Calculated properties

[derived from HSE06, and from the study of doping limits (r2SCAN, against HSE06's band edges)] Ag2CuPS4 (I-4): span between the two doping limits = 1.52 eV
[derived from HSE06, and from the study of doping limits (r2SCAN, against HSE06's band edges)] Na2Ti6O13 (C2/m, monoclinic): span between the two doping limits = 2.27 eV
[derived from HSE06, and from the study of doping limits (r2SCAN+rVV10, against HSE06's band edges)] CdGeSbAs (Cc, monoclinic): span between the two doping limits = 1.03 eV
[derived from HSE06, and from the study of doping limits (r2SCAN+rVV10, against HSE06's band edges)] Ga2GeSe (I-42d): span between the two doping limits = 0.93 eV
[derived from HSE06, and from the study of doping limits (r2SCAN, against HSE06's band edges)] CaZn2P2 (P-3m1, trigonal): span between the two doping limits = 2.18 eV
[derived from HSE06, and from the study of doping limits (r2SCAN+rVV10, against HSE06's band edges)] ordered CdGeSb0.5As1.5 (C2, monoclinic): span between the two doping limits = 1.10 eV
[derived from HSE06, and from the study of doping limits (r2SCAN+rVV10, against HSE06's band edges)] CsLaZnTe3 (Cmcm, orthorhombic): span between the two doping limits = 1.85 eV
[derived from HSE06, and from the study of doping limits (r2SCAN, against HSE06's band edges)] In5SnSb3Te (P1, triclinic): span between the two doping limits = 0.30 eV